Calculated properties

Within r2SCAN, ordered Ga0.5Al1.5O3 (R3) (-1.2% (0001) biaxial strain) is found to have a mean electron effective mass of 0.40 m_e.
TiTaAl6 (C2/m) (+2% (001) biaxial strain, out-of-plane dimension fixed) was studied in PBEsol, where its density of states within about 0.2 eV of the Fermi level equals 0.311 states/eV per atom, its energy relative to the unstrained cell equals 10.98 meV/atom and its mean in-plane stress, positive in tension equals 5.506 GPa.